crystal & symmetry & case & method & remark & result \\
\hline
monoclinic ordered Sn$_{0.5}$Ge$_{0.5}$O$_2$ & P2$_1$/c & +1.6% biaxial strain in the (001) plane, other dimensions held & SCAN & - & calculated lowest direct bandgap 1.058 eV \\
GaN & - & sheet & PBE+D4 & - & calculated energy band gap 2.21 eV \\
ZrTaWC3 & P3m1 & - & DFT (LDA) & - & density of electronic states g(E) within roughly 0.4 eV on either side of the Fermi level 0.332 states/eV per atom \\
VPF & Cmmm & - & DFT-HSE06 & not the ground state & calculated energy band gap 0.00 eV \\